{"compound": "orthorhombic Sb2S3", "system": "germanium substitutional on antimony, at the 4c position, 5 × S at ⟨d⟩ = 2.70 Å", "method": "HSE06", "shortest Ge–S bond length, q = +1 [Å]": 2.19, "off-center displacement of Ge (charge state +1) [Å]": 0.99, "shortest Ge–S bond length, q = -1 [Å]": 2.37, "off-center displacement of Ge (charge state -1) [Å]": 0.03}